Computed values

HISS gives an Ir1 Mn3(111) slab (#221) (t<sub>film</sub> = 4.1 Å) an electronic density of states near the Fermi level (within about 0.2 eV) of 0.403 states/eV per atom, a spin polarization around the Fermi energy of -30.61 % and a maximum spin magnetic moment on a single atom of 4.026 μ_B.
PBEsol gives a neutral Ag vacancy (V<sub>Ag</sub>) in Ag1 La2 Y1 (#12) (32-atom supercell) an electronic density of states near the Fermi level (within about 0.4 eV) of 1.239 states/eV per atom.